First-principles data

compound; case; method; remark; stable charge state q for any EF in the a-InGaZn4O7 gap [e]
H_i near the a-Al2O3/a-InGaZn4O7 interface; z = 1.5 Å into a-Al2O3 (z = 0 at interface 2), nearest bonded atoms 1 O at q = +1 and 2 In at q = -1; HISS; "one site in one model; shallow levels aren't counted"; 1